| crystal | system | method | remark | bond length d(Zn-H) [angstrom] | smallest bonded Zn–O distance [angstrom] | d_max(Zn–O) [angstrom] |
|---|---|---|---|---|---|---|
| hydroxylated wurtzite ZnO(0001) (5.6 bridging OH/nm²) | surface Zn atom (bonded to H and 3 O; 1.2 Å below the adsorbate-free surface's top heavy atom) beside reacted trisilylamine (split into H8NSi3 (on O and Zn) and H (on Zn)), coverage 0.92 per nm² | r2SCAN+rVV10 | the slab has an unscreened polarization field; other products may be lower | 1.61 | 1.97 | 2.03 |